bare Cu(111) versus methylated amorphous SiO2 (a model of SiOCH), with 2.8 Si-CH3 and 1.4 OH per nm², initial uptake of SiH2I2 after the inhibitor butanethiol (100 Pa; a layer with a one-molecule gap in each cell wherever it stays), precursor at 10 Pa by transition-state theory on optB88-vdW//r2SCAN+rVV10 (no better than guessing on published processes) (remark: r2SCAN+rVV10 missed its lab check on sticking probabilities; first steps on ideal surfaces, not a film's selectivity; one patch of a glass that a learned potential made; the limits are for a further step that takes 1 s or no time; the slab may have a lower form; this approach missed its lab check on selectivity) -> log10 uptake-rate ratio, Cu(111) over SiOCH, at 250 °C (lower bound) -5.9, upper end of the range of log10(rate on Cu(111) / rate on SiOCH) for uptake at 250 °C 7.1